DFT results

PW6B95-D3(BJ)//ωB97X-D3(BJ) gives the gas-phase insertion SiCl4 + SiF2 → SiCl3SiClF2 a molar reaction enthalpy Δ_rH at T = 298 K of -132.1 kJ/mol.
PBE0-D3(BJ)//ωB97X-D3(BJ) predicts that the gas-phase ligand exchange SiCl4 + AlH(CH3)2 → SiHCl3 + Al(CH3)2Cl (remark: not checked against measurements) has a relative enthalpy ΔH of the singlet TS in step 1 of 2 at 298 K (separated reactants as zero) of -8.8 kJ/mol.
PBE0-D3(BJ) gives the gas-phase reaction TiCl(OiPr)3 → Ti(OiPr)3 + Cl a Ti-Cl bond length to the leaving ligand in the reactant of 2.245 angstrom, a total Mayer-Wiberg bond order to the leaving ligand of 0.83, a relaxed force constant of the bond that breaks of 208 N/m, a Q_Bader(L), L = leaving ligand, reactant geometry of -0.66 e and an electronic dissociation energy with fragments kept at their geometries in the reactant of 472 kJ/mol.
transition-state theory on ωB97M-V//r²SCAN+rVV10 predicts that a full inhibitor layer of octylphosphonic acid (bound by OctPO3H2 → OctPO3H2*) on amorphous Al2O3 with 7.2 OH/nm² (surface cell area 1.11 nm², 4.5 molecules nm⁻²) (remark: r2SCAN+rVV10 missed its lab check on layers' densities and losses; one patch of a glass that a learned potential made; some protons have moved; the slab has a lower form) has a decadic logarithm of the molecular desorption rate constant in s⁻¹ at 150 °C of -2.5, a decadic logarithm of the molecular desorption rate constant in s⁻¹ at 250 °C of 2.3, a decadic logarithm of the molecular desorption rate constant in s⁻¹ at 350 °C of 5.6 and a decadic logarithm of the molecular desorption rate constant in s⁻¹ at 450 °C of 7.9.
ωB97M-V//ωB97X-D3(BJ) predicts that gaseous ReO2(NH2) (name: amidodioxorhenium) (remark: not checked against measurements; spin-contaminated) has a first VDE of the corresponding monoanion of 2.36 eV.
optB88-vdW//rev-vdW-DF2 gives Ta((CH3)3CNH2)(NH) adsorbed on N-terminated ε-TaN(10-11) (remark: the same calculation in rev-vdW-DF2 missed its lab check) a formation energy referenced to solid Ta and gas-phase CH4, NH3 and H2 of 0.06 eV.
r²SCAN+rVV10 predicts that the reaction P=O + HF → P(F)-OH of one molecule with one P=O bond in borophosphosilicate glass with three B and two P to 14 Si (modelled as Si28B6P4O75) (at one 1.46 Å bond picked for a low transition state and for a low product, with the attacked P bonded to 4 O, and the double bond's O to 1 P) (remark: not checked against measurements; the glass is a bond-switching model) has a pre-reaction complex (PRC) formation energy from the free gas molecule and the empty glass host of -0.56 eV.
rev-vdW-DF2 predicts that NHNH adsorbed on Ir(111) precovered with 13.6 F per nm² (1.03 nm² cell) has a shortest N–Ir bond length between adsorbate and surface of 1.99 angstrom, a N–H bond distance in the adsorbate of 1.03 angstrom and a r(N–N) within the adsorbate of 1.27 angstrom.